DFT results

[r2SCAN+rVV10] beta-Si3N4 (0001) surface, 6.0 NH2/nm² + 6.0 NH/nm², reaction N-H* + Hf(NEtMe)4 → N-Hf(NEtMe)3* + HNEtMe (first ligand exchange), in-plane supercell area 1.50 nm²: d(Hf-N) of the new bond, product = 2.06 Å